orthorhombic BaSrPtH₆ [Pcca] was studied in r2SCAN meta-GGA, where its theoretical Eg^dir equals 1.81 eV.